Compound	Symmetry	System	Functional	Result
gallium niobium oxide GaNbO3	P21, #4	spin-restricted	r²SCAN	volume per atom 13.0 A^3/atom
ruthenium aluminum antimonide Ru3AlSb4	P2/m, #10	spin-restricted	r²SCAN+rVV10	formation enthalpy -0.34 eV per atom
hafnium telluride Hf2Te5	P-3m1, #164	-	r²SCAN+rVV10	magnetic moment 0.00 Bohr magnetons per atom
magnesium manganese tin oxide Mg2MnSnO6	R3, #146	-	r²SCAN+U+rVV10	volume per atom 10.2 A^3/atom
Rh-Pd-Bi compound Rh2Pd3Bi4	Cmcm, #63	-	r²SCAN+rVV10	formation enthalpy -0.23 eV per atom
Y2Zn2O5	Pnma	-	r²SCAN	volume per atom 12.6 A^3/atom
holmium manganese iron boride Ho3Mn6Fe7B2	P6/mmm, #191	-	r²SCAN	density 7.86 g/cc; energy above the lowest-energy combination of other phases 107 meV per atom; electronic density of states at the Fermi level N(EF) 0.72 per eV per atom
CuGaP	F-43m	-	r²SCAN+rVV10	density 5.66 g/cc; energy above the lowest-energy combination of other phases 510 meV per atom; crystal binding energy relative to isolated atoms 3.40 eV per atom; electronic density of states at the Fermi level N(EF) 0.58 per eV per atom